Computed values

1. polar o-phase (Pca21) Hf<sub>0.5</sub>Zr<sub>0.5</sub>O<sub>2</sub> (100) film with 6 layers of metal ions and vacuum on both sides, polarized along c, alternating planes of hafnium and zirconium, 2 oxygen per 26 Å² of each face exchanged one-to-one for NH: PBEsol on r2SCAN+rVV10 geometries (remark: not checked against measurements; the bare film is only metastable) energy change from the bare film (per O replaced by NH, taking up NH3 and giving off H2O, negative if favorable) 0.969 eV
2. polar o-phase (Pca21) HfO<sub>2</sub> (011) film with 8 layers of metal ions and vacuum on both sides, polar along c, added Cl⁻/H⁺ ion pairs at 1 per 37 Å² cell, anion on the positive face and cation on the negative: PBEsol on r2SCAN+rVV10 geometries (remark: not checked against measurements; the bare film is only metastable) energy change from the bare film (per pair of charges put on the faces, taking up HCl, negative if favorable) -3.153 eV